Simulation summary

compound; symmetry; functional; result
Ga2NbO5; P-1; r2SCAN; magnetization M 0.02 Bohr magnetons per atom
MoSi3; I4/mmm; r2SCAN; "density ρ 4.88 g/cc; ΔE vs. competing phases 389 meV atom⁻¹; cohesive energy 4.87 eV per atom; DOS at E_F 0.25 per eV per atom"